r2SCAN meta-GGA run on KYSiSe₃S (P2₁) finished: ΔE_mix vs. P21 KYSiS₄ and P21 KYSiSe₄ = -1.095 meV/atom